| compound | space group | theory | result |
|---|---|---|---|
| potassium yttrium sulfide (KYS2) | R-3m | RPBE | conduction-band effective mass 0.65 m_0 |
| cesium zinc cobalt fluoride (CsZnCoF6) | Imma | PBE+U | largest local magnetic moment (spin contribution) 3.250 μ_B |